[PBEsol] Hf-substituted rutile TiO2 (6 Hf_Ti per 8-f.u. cell), SG Cm, 1 SQS cell, unstressed, ideal-rutile axes a ≤ b (remark: the same calculation in PBEsol on the r2SCAN+rVV10 structure missed its lab check): optical relative permittivity parallel to a = 5.03, high-frequency relative permittivity ε_∞ in the b direction = 5.03, ε^∞_cc = 5.77
[transition-state theory on ωB97M-V//r2SCAN+rVV10] hydroxylated (101) surface of α-cristobalite SiO2, 4.9 OH nm⁻², all single silanols, reaction O-GaEt2* + H2O → O-GaEt(OH)* + C2H6 (co-reactant's ligand exchange; following O-H* + GaEt3 → O-GaEt2* + C2H6; the grafted Ga is bonded to one O and one OH of the surface), 1.63 nm² slab cell (remark: r2SCAN+rVV10 missed its lab check on barriers): log10 of the number of barrier crossings per second per free site from the gas at 1 Torr, 100 °C = -5.3, log10 of the number of barrier crossings per second per free site from the gas at 1 Torr, 200 °C = -3.9, log10 of the number of barrier crossings per second per free site from the gas at 1 Torr, 300 °C = -3.0, log10 of the number of barrier crossings per second per free site from the gas at 1 Torr, 400 °C = -2.3, log10 of the surface reaction rate constant in s⁻¹, starting from the adsorbed state, at 100 °C = -5.1, log10 of the surface reaction rate constant in s⁻¹, starting from the adsorbed state, at 200 °C = -1.6
[detailed balance with unit sticking on r2SCAN+rVV10//rev-vdW-DF2] adsorbed SiF3CH3 on the Ru/Si-terminated (110) surface of CsCl-type RuSi (remark: the same calculation in rev-vdW-DF2 missed its lab check on binding energies): log10 k_des(200 °C) in s⁻¹ = 12.2, log10 k_des(300 °C) in s⁻¹ = 12.7, log10 k_des(400 °C) in s⁻¹ = 12.9
[rev-vdW-DF2] the reaction Al(CH3)3Br* → Al(CH3)2Br* + CH3* on Mo(321) (remark: this method missed its lab check; the saddle is mainly another motion than the bond's breaking): intrinsic activation energy of the surface step, from the adsorbed reactant = 0.19 eV
[harmonic transition-state theory on rev-vdW-DF2] CHCHCO* → CCHCO* + H* on Rh(111) (remark: this method missed its lab check on barriers): log10 of the forward rate constant in s⁻¹ at 200 °C = 8.8, log10 of the forward rate constant in s⁻¹ at 300 °C = 9.6, log10 of the forward rate constant in s⁻¹ at 400 °C = 10.1, log10 of the reverse rate constant in s⁻¹ at 300 °C, per site at unit coverages = 8.4
[HSE06-D3(BJ)//r2SCAN+rVV10] Si0.5Ge0.5(100) with coadsorbed OH (on every dimer Si) and H (on every dimer Ge) in an alternating-side pattern along the row, etch step (*Ge)(*GeH)(*Si)Si(OH) + HF(g) + H2O(g) → (*GeH)(*Si)SiF(OH) + *GeH + H2O(g) (HF breaking the Si-Ge back bond, with H2O as the proton's relay), Si site with initial bond lengths Si–O 1.66 Å, Si–Si 2.36 Å, Si–Ge 2.39 and 2.47 Å, cleavage of the 2.39 Å bond, 1.22 nm² surface cell (remark: not checked against measurements; one random arrangement of the alloy): ΔE_ads of the co-adsorbed reactant pair (negative if favorable) = -1.20 eV, reaction energy ΔE_r (free reactants → free products) = -0.55 eV, ΔE (separated reactants → adsorbed products) = -0.99 eV, E_des of the gaseous product = 0.44 eV
[B2GP-PLYP-D3(BJ)//ωB97X-D3(BJ)] gaseous PH2(SiH3), name: (silyl)phosphine (remark: not checked against measurements): ionisation energy (vertical) = 9.80 eV, adiabatic ionization energy (AIE) = 8.87 eV
[r²SCAN] amorphous InGaO_x (In/Ga = 1/2), O atom (bonded to 2 In and 2 Ga; 2.32 Å from the defect) at an O vacancy (charge 0; the missing O was bonded to 1 In and 2 Ga; nearest metals Ga at 1.4 Å, Ga at 2.0 Å, In at 2.1 Å, Ga at 3.4 Å and Ga at 3.4 Å) (remark: not checked against measurements; a learned potential made the glass; with the core hole its sign may differ): O 1s binding energy shift in the initial-state approximation, relative to the O mean in the pristine film = -0.27 eV, defect-induced initial-state shift in the O 1s binding energy of the same atom = 0.13 eV
[optB88-vdW//rev-vdW-DF2] the reaction Al(acac)I* → Al(acac)* + I* on Al-terminated θ-CuAl2(001), acac: acetylacetonate (remark: this method puts whole depositions too far uphill; the surface itself rearranges): ΔE of reaction with adsorbates at infinite separation = 0.65 eV
[HSE06 on r2SCAN+rVV10 geometries] layered hexagonal phase of GaN with a lanthanum cation fraction of 8.33%, constrained to stay flat, -3% biaxial strain relative to the wurtzite phase's (0001) plane, one Ga44La4N48 SQS cell (remark: not checked against measurements): energy relative to the wz film = 534.0 meV per formula unit
[HSE06 on r2SCAN geometries] amorphous In-Zn oxide (In:Zn = 1:1), In atom (neighbours O at 2.09, 2.11, 2.11, 2.19 and 2.19 Å; nearest metal Zn at 3.00 Å; 2.99 Å from the defect) at interstitial H (charge 0; as H on metal; nearest metals Zn at 1.7 Å, Zn at 1.8 Å, In at 3.0 Å, In at 3.1 Å and Zn at 3.2 Å) (remark: a learned potential made the glass; the structure isn't a minimum in HSE06; this form is never the stable one in HSE06): spin-up minus spin-down s-electron count in the atomic PAW sphere = -0.002 electrons, p-orbital spin population in the atom's PAW sphere = -0.002 electrons, d component of the site-projected spin magnetisation (PAW sphere) = -0.001 electrons
[PW6B95-D3(BJ)//ωB97X-D3(BJ)] ligand redistribution MoO2I2(g) + Zn(C2H5)2(g) → MoO2(C2H5)I(g) + Zn(C2H5)I(g) (remark: not checked against measurements): activation enthalpy at 298 K relative to the separated reactants on the singlet surface = -5.9 kJ mol⁻¹
[r²SCAN] TiN in #225, tensile axis ∥ [111], all other σ_ij = 0 (remark: past the first instability in r2SCAN): volume change at 47.5% tensile strain = 34.5 %
[r²SCAN] Sc5Sn3 in #193, DFT-r2SCAN optimised crystal structure: Sharvin conductance per unit area through the (0001) plane = 0.219 ×10¹⁵ S/m², Sharvin conductance per unit area through the (10-10) plane = 0.191 ×10¹⁵ S/m², Sharvin conductance per unit area through the (11-20) plane = 0.191 ×10¹⁵ S/m², Sharvin conductance per unit area through the (10-11) plane = 0.211 ×10¹⁵ S/m²
[r2SCAN-D4//ωB97X-D3(BJ)] GaF⁺ + NH2 + 2e⁻ channel in electron ionization of gas-phase GaF(NH2) (remark: not checked against measurements): thermochemical threshold E_th(0 K) = 11.74 eV
[r²SCAN] amorphous In-Ga-Zn oxide (In:Ga:Zn = 1:3:2), O atom (bonded to 2 In, 1 Ga and 1 Zn; 3.31 Å from the defect) at interstitial H (charge -1; as a hydroxyl; nearest metals Zn at 2.2 Å, Ga at 2.5 Å, Ga at 2.7 Å, In at 2.8 Å and Ga at 3.0 Å) (remark: such values missed their lab check; a learned potential made the glass; it may ionize in a larger cell; metals trap two of the electrons, and in HSE06 such forms are almost never as stable as charge +1; includes a lasting rearrangement of the glass): oxygen-17 quadrupolar coupling C_Q = -3.33 MHz, η (EFG) = 0.70
[rev-vdW-DF2] pristine (110) facet of Ta, ordered monolayer of the carboxylic acid C5H10O2 (R-COOH → RCOO* + ½ H2, R = butyl) (remark: not checked against measurements; a small difference, which magnifies errors; at one density or more, a carboxylate has bent over, and binds through its carbon too): energy change per molecule added on taking the packing density from 3.72 to 4.35 per nm² (negative if energy is released) = -6.2 eV, energy change per molecule added on taking the packing density from 4.35 to 5.21 per nm² (negative if energy is released) = -0.4 eV
[ωB97M-V/SMD//B3LYP-D4] second transition state in the aqueous cleavage of the Ge-H bond of Ge(GeH3)F2-H (a cluster model of germanium) by F⁻, 3 further explicit waters, etchant at 1 mol/L, associative path; at this point: Ge-O forms: Ge(central)–H(leaving) Wiberg index = 0.83, IAO atomic charge at the Ge centre = 1.19 e, IAO-derived partial atomic charge on the H being displaced = -0.19 e, Ge-O WBO (bond being formed) = 0.09
[HSE06 ΔSCF on r2SCAN geometries] amorphous phase of In-Ga-Zn-O with 1:1:2 cation stoichiometry, In atom (with a share of the trapped electrons; neighbours O at 2.19, 2.19, 2.19 and 2.37 Å; nearest metal In at 2.86 Å; 2.92 Å from the defect) at an O vacancy holding one H (charge -1; as H on metal; the missing O was bonded to 1 In and 2 Zn; nearest metals Zn at 1.9 Å, Zn at 2.3 Å, Zn at 2.9 Å, In at 2.9 Å and Zn at 3.3 Å) (remark: not checked against measurements; a learned potential made the glass; it may ionize in a larger cell; metals trap two of the electrons, and in HSE06 such forms are almost never as stable as charge +1; includes a lasting rearrangement of the glass; without the cell's charged background, about 0.2 eV higher per unit of positive charge): In 3d core-level binding energy shift relative to the In average in the defect-free film = -0.63 eV
[HSE06] 4H-SiC in P63mc, P on Si's site next to a vacancy of C, 4H polytype, charge 0, spin 1/2, on the quasi-cubic site of C and the quasi-cubic site of Si, about Cs symmetry, nucleus: C with 1 P at 1.86 Å and 3 Si at 1.89 to 1.91 Å, 4.78 Å from the atom with the most spin: ¹³C hyperfine tensor eigenvalue with the smallest absolute value = 7.68 MHz, middle principal component of the carbon-13 HFC tensor (ordered by magnitude) = 7.93 MHz, ¹³C hyperfine tensor eigenvalue with the largest absolute value = 13.3 MHz, core contribution to A_iso(¹³C) = -1.83 MHz
[r²SCAN] antipolar orthorhombic (Pbca) ZrO2 with Sr on 3.12% of the cation sites and compensating vacancies on 1.56% of the O sites, clamped to the polar phase's (111) plane at +2% biaxial strain, in its own lowest orientation, one quasi-random Zr31SrO63 cell (remark: not checked against measurements): pseudocubic short-axis length = 5.114 angstrom, pseudocubic lattice parameter b_pc, with a_pc ≤ b_pc ≤ c_pc = 5.160 angstrom, largest of the three pseudocubic cell lengths = 5.331 angstrom
[r2SCAN+rVV10] amorphous Al2O3 with 7.2 OH per nm², reaction PhSH → SPh* + H* (by S-H scission; PhSH = benzenethiol), 1.11 nm² cell (remark: one patch of a glass that a learned potential made; the slab has a lower form): d(H–O) of the new bond in the product = 0.98 angstrom, d(S–Al) of the new bond in the product = 2.28 angstrom
[scalar-relativistic r2SCAN] an isolated pair of neutral Br and Sn atoms, lowest electronic state found: ε_HOMO(R = 1.3 Å) = -2.78 eV, ε_HOMO(R = 1.4 Å) = -2.86 eV, ε_HOMO(R = 1.5 Å) = -2.94 eV, ε_HOMO(R = 1.6 Å) = -3.03 eV, ε_HOMO(R = 1.8 Å) = -3.27 eV, ε_HOMO(R = 2 Å) = -3.55 eV
[PBEsol + Boltzmann transport with a constant relaxation time] Sc3Cu4Ge4 in Immm, r2SCAN structure, axes a < b < c (remark: the same calculation in r2SCAN missed its lab check on Hall coefficients for a constant mean free path; a component's sign depends on the scattering that is assumed; so anisotropic that a polycrystal's value can lie far from the mean): ordinary Hall coefficient R_0 at 295 K in a weak field parallel to a (negative for electron-like carriers) = 7.13 ×10⁻¹⁰ m³/C, ordinary Hall effect (OHE) coefficient in a weak b-axis magnetic field at 295 K (negative for electrons) = -2.50 ×10⁻¹⁰ m³/C, 295 K low-field ordinary Hall coefficient (B along c, electrons negative, holes positive) = 10.4 ×10⁻¹⁰ m³/C, ordinary Hall coefficient R_0 in the weak-field limit at 295 K, averaged over directions (negative for electron-like carriers) = 5.02 ×10⁻¹⁰ m³/C